Simulation summary

With optB86b-vdW, we obtain for PdAuAg2Ga6 (P2) a density of states within about 0.2 eV of the Fermi level of 0.334 states/eV per atom. Calculations on SnGaBO4 (Pnma, #62) with MACE-MPA-0 (machine-learned potential) yield a bulk modulus of 71 GPa. Calculations on W5Co (Cmmm, #65) (uniaxial strain ∥ [100]: -0.75%) with PBEsol+DMFT yield a largest lasting moment of a d shell in the paramagnet of 1.015 μB, a largest instantaneous moment of a d shell of 1.658 μB and a mass enhancement of the quasiparticles of 2.083. With PBEsol, we obtain for BaZnO2 (P3121, #152) a hole mass (harmonic mean over directions) of 2.420 m_e. Calculations on ZnAl4As4S (R3m, #160) ((0001) in-plane biaxial strain of -1.2%) with HSE06 yield a strain normal to the (0001) plane of 0.626 %. With r2SCAN, we obtain for LaPd5Al4 (P4/mmm, #123) a formation energy of -0.85 eV/atom. With MS-B86bl, we obtain for AgCu2AsSe4 (P-42m) (remark: doubtful: it relaxed to a cell whose proportions differ from the given one's by over 8%) a reflectance at 589 nm of 39.48 %, a refractive index at 589 nm of 2.604, an extinction coefficient at 589 nm of 2.055, a refractive index at 193 nm of 2.007 and an extinction coefficient at 193 nm of 1.977. With HSE06, we obtain for Th2CrSnN2As2 (P-4m2, #115) a magnetic moment of 0.49 μB/atom. With r2SCAN, we obtain for Zr5BSn3 (P63/mcm, #193) (uniaxial strain ∥ [1-100]: +1%) a density of states within about 0.4 eV of the Fermi level of 0.552 states/eV per atom, an energy relative to the unstrained cell of 1.272 meV/atom and a uniaxial stress, positive in tension of 1.988 GPa. With PBEsol, we obtain for Sc4Mn2Fe2Si3Ge (Pm, #6) ((010) in-plane biaxial strain of +1.5%) a volume of 14.9 Å³/atom. Calculations on Ti2Co2SiGe (Pm, #6) (Pm configuration, 58% heteroatomic pairs) with PET-OMat-S (machine-learned potential) yield a transverse speed of sound in a polycrystal of 3.603 km/s and an elastic Debye temperature of 502.8 K. Calculations on SrScAgTe3 (P21/m, #11) with r2SCAN yield a shortest distance from Ag to another atom of 2.796 Å.